Simulation summary

DFT (PBEsol) gives Rb3KO2 (space group P-4m2) an elastic constant C13 of 10.04 GPa, an elastic constant C33 of 63.97 GPa, an elastic constant C44 of 4.14 GPa, a Poisson's ratio (Hill average) of 0.342, a longitudinal speed of sound in a polycrystal of 3.317 km/s and a transverse speed of sound in a polycrystal of 1.627 km/s.
DFT (PBEsol) gives CdSc2O4 (space group P-42m) an elastic constant C13 of 63.29 GPa, an elastic constant C33 of 84.34 GPa, an elastic constant C44 of 27.65 GPa and a Poisson's ratio (Hill average) of 0.369.
DFT (PBEsol) gives WNbSi2 (space group P4mm) an elastic constant C13 of 166.2 GPa, an elastic constant C33 of 379.0 GPa, an elastic constant C44 of 142.3 GPa, a Drude plasma energy (mean over directions) of 3.997 eV, a Drude plasma energy (in the basal plane) of 4.602 eV and a Drude plasma energy (along c) of 2.359 eV.
DFT (PBEsol) gives CsNaTe (space group P-6m2) an elastic constant C13 of 5.40 GPa, an elastic constant C33 of 20.03 GPa, an elastic constant C44 of 5.87 GPa, a Poisson's ratio (Hill average) of 0.277, a longitudinal speed of sound in a polycrystal of 2.571 km/s and a transverse speed of sound in a polycrystal of 1.429 km/s.
DFT (PBEsol) predicts that La2SbTe (space group R3m) has an elastic constant C13 of 46.04 GPa, an elastic constant C33 of 101.5 GPa, an elastic constant C44 of 43.06 GPa, a Drude plasma energy (mean over directions) of 2.670 eV, a Drude plasma energy (in the basal plane) of 2.924 eV and a Drude plasma energy (along c) of 2.072 eV.
DFT (PBEsol) predicts that CaCu2SiS4 (space group I-42m) has an elastic constant C13 of 64.51 GPa, an elastic constant C33 of 60.82 GPa, an elastic constant C44 of 24.69 GPa, a Poisson's ratio (Hill average) of 0.392, a longitudinal speed of sound in a polycrystal of 5.089 km/s and a transverse speed of sound in a polycrystal of 2.144 km/s.
DFT (PBEsol) gives NbRu2Cu (space group P4/mmm) an elastic constant C13 of 226.0 GPa, an elastic constant C33 of 332.2 GPa, an elastic constant C44 of 153.9 GPa, a Poisson's ratio (Hill average) of 0.313, a longitudinal speed of sound in a polycrystal of 6.125 km/s and a transverse speed of sound in a polycrystal of 3.195 km/s.
DFT (r2SCAN) predicts that BaCa2Bi2 (space group P-3m1) has an elastic constant C13 of 19.09 GPa, an elastic constant C33 of 40.16 GPa, an elastic constant C44 of 23.01 GPa, a Poisson's ratio (Hill average) of 0.254, a longitudinal speed of sound in a polycrystal of 3.175 km/s and a transverse speed of sound in a polycrystal of 1.823 km/s.
DFT (LDA) gives NiSiP2 (space group P-4m2) an elastic constant C13 of 118.4 GPa, an elastic constant C33 of 206.8 GPa, an elastic constant C44 of 54.40 GPa, a Poisson's ratio (Hill average) of 0.349, a longitudinal speed of sound in a polycrystal of 6.957 km/s and a transverse speed of sound in a polycrystal of 3.348 km/s.
DFT (PBEsol) gives CsKRb2Te2 (space group P-3m1) an elastic constant C13 of 5.58 GPa, an elastic constant C33 of 16.87 GPa, an elastic constant C44 of 8.14 GPa, a Poisson's ratio (Hill average) of 0.310, a longitudinal speed of sound in a polycrystal of 2.339 km/s and a transverse speed of sound in a polycrystal of 1.227 km/s.
DFT (PBEsol) gives IrPdO2 (space group R-3m) an elastic constant C13 of 187.5 GPa, an elastic constant C33 of 386.8 GPa, an elastic constant C44 of 37.31 GPa, a Drude plasma energy (mean over directions) of 2.953 eV, a Drude plasma energy (in the basal plane) of 3.576 eV and a resistivity times mean free path, ρλ (mean over directions) of 25.64 10⁻¹⁶ Ω m².
DFT (PBEsol) predicts that Y2PtTe (space group R3m) has an elastic constant C13 of 58.84 GPa, an elastic constant C33 of 122.6 GPa, an elastic constant C44 of 45.34 GPa, a Drude plasma energy (mean over directions) of 2.095 eV, a Drude plasma energy (in the basal plane) of 2.137 eV and a Drude plasma energy (along c) of 2.010 eV.
DFT (PBEsol) gives In2PdNi (space group P4/mmm) an elastic constant C13 of 127.5 GPa, an elastic constant C33 of 163.2 GPa, an elastic constant C44 of 65.92 GPa, a Poisson's ratio (Hill average) of 0.376, a longitudinal speed of sound in a polycrystal of 4.297 km/s and a transverse speed of sound in a polycrystal of 1.916 km/s.
hybrid DFT (HSE06) gives ScHfZr2 (space group P4/mmm) an elastic constant C13 of 64.24 GPa, an elastic constant C33 of 118.8 GPa, an elastic constant C44 of 48.50 GPa, a Poisson's ratio (Hill average) of 0.293, a longitudinal speed of sound in a polycrystal of 4.354 km/s and a transverse speed of sound in a polycrystal of 2.357 km/s.
DFT (PBEsol) gives Li2MgZnAs2 (space group P-4m2) an elastic constant C13 of 19.45 GPa, an elastic constant C33 of 86.04 GPa, an elastic constant C44 of 16.83 GPa, a Poisson's ratio (Hill average) of 0.272, a longitudinal speed of sound in a polycrystal of 4.354 km/s and a transverse speed of sound in a polycrystal of 2.436 km/s.
DFT (PBEsol) predicts that NaBHfO4 (space group I-4) has an elastic constant C13 of 31.88 GPa, an elastic constant C33 of 94.09 GPa, an elastic constant C44 of 20.25 GPa, a Poisson's ratio (Hill average) of 0.276, a longitudinal speed of sound in a polycrystal of 4.395 km/s and a transverse speed of sound in a polycrystal of 2.446 km/s.
DFT (PBEsol) gives PbCdSTe (space group R3m) an elastic constant C13 of 6.79 GPa, an elastic constant C33 of 25.59 GPa, an elastic constant C44 of 13.74 GPa, a Poisson's ratio (Hill average) of 0.337, a longitudinal speed of sound in a polycrystal of 2.442 km/s and a transverse speed of sound in a polycrystal of 1.211 km/s.
hybrid DFT (HSE06) predicts that EuIr3B2 (space group P6/mmm) has an elastic constant C13 of 131.2 GPa, an elastic constant C33 of 511.1 GPa, an elastic constant C44 of 141.0 GPa, a largest spin moment on one atom of 6.920 μB, a Poisson's ratio (Hill average) of 0.247 and a longitudinal speed of sound in a polycrystal of 5.375 km/s.
DFT (PBEsol) gives CaSc3 (space group P-6m2) an elastic constant C13 of 20.03 GPa, an elastic constant C33 of 71.19 GPa, an elastic constant C44 of 15.40 GPa, a Drude plasma energy (mean over directions) of 1.910 eV, a Drude plasma energy (in the basal plane) of 1.997 eV and a Drude plasma energy (along c) of 1.723 eV.
hybrid DFT (HSE06) gives YAgCu (space group I4mm) an elastic constant C13 of 63.04 GPa, an elastic constant C33 of 127.8 GPa, an elastic constant C44 of 26.41 GPa, a Poisson's ratio (Hill average) of 0.321, a longitudinal speed of sound in a polycrystal of 4.016 km/s and a transverse speed of sound in a polycrystal of 2.060 km/s.
DFT (PBEsol) gives Sc2InAl2N5 (space group R-3m) an elastic constant C13 of 95.24 GPa, an elastic constant C33 of 479.9 GPa, an elastic constant C44 of 137.0 GPa, a Poisson's ratio (Hill average) of 0.225, a longitudinal speed of sound in a polycrystal of 8.886 km/s and a transverse speed of sound in a polycrystal of 5.295 km/s.
rVV10 predicts that HfSn4S6Se4 (space group P3m1) has an elastic constant C13 of 16.30 GPa, an elastic constant C33 of 34.64 GPa, an elastic constant C44 of 9.77 GPa and a Poisson's ratio (Hill average) of 0.264.
DFT (PBEsol) gives MnPd5 (space group P4/mmm) (remark: not the ground state) an elastic constant C13 of 167.2 GPa, an elastic constant C33 of 229.3 GPa, an elastic constant C44 of 88.92 GPa, a largest spin moment on one atom of 3.771 μB, a Poisson's ratio (Hill average) of 0.356 and a longitudinal speed of sound in a polycrystal of 4.839 km/s.
GAM gives BaMgTl2Cl6 (space group R-3) an elastic constant C13 of 16.18 GPa, an elastic constant C33 of 28.19 GPa, an elastic constant C44 of 7.83 GPa, a Poisson's ratio (Hill average) of 0.351, a longitudinal speed of sound in a polycrystal of 2.858 km/s and a transverse speed of sound in a polycrystal of 1.370 km/s.
DFT (PBEsol) gives HfPdCu (space group I4mm) an elastic constant C13 of 121.2 GPa, an elastic constant C33 of 310.0 GPa, an elastic constant C44 of 68.23 GPa, a Drude plasma energy (mean over directions) of 4.385 eV, a Drude plasma energy (in the basal plane) of 4.629 eV and a Drude plasma energy (along c) of 3.850 eV.
HISS predicts that ZnIn2Se4 (space group P-42m) has an elastic constant C13 of 31.73 GPa, an elastic constant C33 of 57.75 GPa, an elastic constant C44 of 32.06 GPa, a Poisson's ratio (Hill average) of 0.265, a longitudinal speed of sound in a polycrystal of 3.672 km/s and a transverse speed of sound in a polycrystal of 2.076 km/s.
HSE12s gives Hf3Pd (space group P4/mmm) an elastic constant C13 of 109.3 GPa, an elastic constant C33 of 128.5 GPa, an elastic constant C44 of 72.92 GPa, a Poisson's ratio (Hill average) of 0.329, a longitudinal speed of sound in a polycrystal of 3.739 km/s and a transverse speed of sound in a polycrystal of 1.889 km/s.
DFT (r2SCAN) predicts that Hf2Sn (space group I4/mmm) has an elastic constant C13 of 80.83 GPa, an elastic constant C33 of 196.1 GPa, an elastic constant C44 of 93.69 GPa and a Poisson's ratio (Hill average) of 0.311.
DFT (PBEsol) predicts that GaAlB3N5 (space group R3m) has an elastic constant C13 of 102.2 GPa, an elastic constant C33 of 738.8 GPa, an elastic constant C44 of 130.0 GPa, a Poisson's ratio (Hill average) of 0.247, a Vickers hardness (empirical estimate) of 24.85 GPa and a longitudinal speed of sound in a polycrystal of 10.77 km/s.
DFT (PBEsol) gives YAuSTe (space group R-3m) an elastic constant C13 of 51.41 GPa, an elastic constant C33 of 101.9 GPa, an elastic constant C44 of 11.91 GPa, a Poisson's ratio (Hill average) of 0.410, a longitudinal speed of sound in a polycrystal of 3.426 km/s and a transverse speed of sound in a polycrystal of 1.336 km/s.
DFT (LDA) predicts that MgCuP (space group P63mc) has an elastic constant C13 of 56.42 GPa, an elastic constant C33 of 136.3 GPa, an elastic constant C44 of 53.04 GPa, a Poisson's ratio (Hill average) of 0.306, a longitudinal speed of sound in a polycrystal of 5.985 km/s and a transverse speed of sound in a polycrystal of 3.164 km/s.
DFT (PBEsol) gives SrCu3O4 (space group P4/mmm) an elastic constant C13 of 30.54 GPa, an elastic constant C33 of 72.45 GPa, an elastic constant C44 of 18.01 GPa, a largest spin moment on one atom of 0.362 μB, a Poisson's ratio (Hill average) of 0.312 and a longitudinal speed of sound in a polycrystal of 5.220 km/s.